Calculated properties

Task: estimate the HSE06 result for a chromium substitutional on gallium in beta-gallia (C2/m) (charge +1, spin 1, on the Ga site with 6 O at a mean 2.00 Å, about Cs symmetry, nucleus: Ga with 4 O at 1.83 to 1.86 Å, 3.33 Å from the atom with the most spin, mean of 2 alike) (remark: the isotropic part lacks core polarization).
Answer: isotropic ⁶⁹Ga hyperfine coupling a 17.6 MHz and axial ⁶⁹Ga hyperfine coupling b (A∥ = a + 2b) 1.27 MHz